the aqueous cleavage of the Si-Ge bond of SiH(GeH3)2-GeH3 (a cluster model of SiGe) by water (helped by H3PO4), 3 further explicit waters, etchant at 1 mol/L, direct path with no adduct / LC-ωPBE-D3(BJ)/SMD//B3LYP-D4 (remark: this method missed its lab check; the change with temperature is unreliable; ωB97M-V's barriers for Ge and SiGe are far above those from measured etch rates) / log10 of the pseudo-first-order Eyring rate constant per bond in s⁻¹ at 80 °C and 1 mol/L etchant -10.0 / log10 of the pseudo-first-order Eyring rate constant per bond in s⁻¹ at 160 °C and 1 mol/L etchant -7.6
aqueous oxidation of the Ge-Ge bond of GeH3-GeH3 (a cluster model of germanium) by H2O2 with HCl, 3 further explicit waters, etchant at 1 mol/L, its parts already together, one-step oxidation / PBE0-D3(BJ)/SMD//B3LYP-D4 (remark: this method missed its lab check; the change with temperature is unreliable; ωB97M-V's barriers for Ge and SiGe are far above those from measured etch rates) / log10 k (Eyring, per bond, k in s⁻¹, 80 °C, 1 M preassociated etchant) -8.4
the aqueous cleavage of the Ge-Ge bond of GeH3-GeH3 (a cluster model of germanium) by OH⁻ with N(CH3)4⁺, 3 further explicit waters, etchant at 1 mol/L, its parts already together, direct path with no adduct / r2SCAN-D4/SMD//B3LYP-D4 (remark: this method missed its lab check; the change with temperature is unreliable; a structure keeps a stray imaginary mode; ωB97M-V's barriers for Ge and SiGe are far above those from measured etch rates) / log10 k (Eyring, per bond, k in s⁻¹, 80 °C, 1 M preassociated etchant) -1.7
reaction of Si(OH)3-OH with H3PO4 in water that breaks the Si-O bond, no further explicit waters, etchant at 1 mol/L, associative path / PBE0-D3(BJ)/SMD//B3LYP-D4 (remark: this method missed its lab check; the change with temperature is unreliable) / log10 of the pseudo-first-order Eyring rate constant per bond in s⁻¹ at 80 °C and 1 mol/L etchant 3.2 / log10 of the pseudo-first-order Eyring rate constant per bond in s⁻¹ at 160 °C and 1 mol/L etchant 3.3
the aqueous cleavage of the Sc-N bond of Sc(OH)F(H2O)-NHSc(OH)2(H2O) (a cluster model of ScN) by acid hydrolysis with H3O⁺, 3 further explicit waters, etchant at 1 mol/L, hydrolysis / ωB97M-V/C-PCM//B3LYP-D4 (remark: this method missed its lab check; the change with temperature is unreliable; the metal has fewer neighbors than in many solids, so may react far more easily than its film; the metal may hold too few waters; ωB97M-V's barriers on metals are below measured ones; forms with a further bridge, which can be much lower, were left out) / log10 of the pseudo-first-order Eyring rate constant per bond in s⁻¹ at 80 °C and 1 mol/L etchant 3.9 / log10 of the pseudo-first-order Eyring rate constant per bond in s⁻¹ at 160 °C and 1 mol/L etchant 5.4
the aqueous cleavage of the Si-Ge bond of Si(GeH3)(OH)2-GeH3 (a cluster model of SiGe) by OH⁻, 2 further explicit waters, etchant at 1 mol/L, associative path / LC-ωPBE-D3(BJ)/SMD//B3LYP-D4 (remark: this method missed its lab check; the change with temperature is unreliable; ωB97M-V's barriers for Ge and SiGe are far above those from measured etch rates) / log10 of the pseudo-first-order Eyring rate constant per bond in s⁻¹ at 80 °C and 1 mol/L etchant 4.8
the aqueous cleavage of the Si-O bond of SiH2(SiH3)-OH (a cluster model of silicon) by acid hydrolysis with H3O⁺, 3 further explicit waters, etchant at 1 mol/L, associative path / DLPNO-CCSD(T)/CBS//B3LYP-D4 plus ωB97M-V/SMD solvation (remark: this method missed its lab check; the change with temperature is unreliable; probably too high, as the hydronium must stay beside the bond) / log10 of the pseudo-first-order Eyring rate constant per bond in s⁻¹ at 80 °C and 1 mol/L etchant 3.7 / log10 of the pseudo-first-order Eyring rate constant per bond in s⁻¹ at 160 °C and 1 mol/L etchant 3.9